crystal	symmetry	case	method	energy in PBE above the lower structure in its try's report [meV per atom]
NaCl-type SnS	-	compare: structure	PBE against the same structure	43
LuTaO₄	P2₁	compare: structure	PBE against the same structure	72